Simulation summary

At the hybrid DFT (HSE06) level, Ga₃Ni₃Co₃Zr₂Hf [No. 44] (remark: doubtful: it includes the strain energy of another functional's geometry) shows a ΔH_mix relative to HfCoNiGa (F4̄3m) and ZrCoNiGa (F4̄3m) of -96.30 meV per atom.